Calculated properties

ωB97X-D3(BJ) predicts that gaseous SbCl3(OMe2)⁺ (doublet, cation of: trichloro(dimethyl ether)antimony) has a max. Hirshfeld spin on any one Cl atom of 0.29 and a Hirshfeld spin population on the dimethyl ether ligand of 0.16.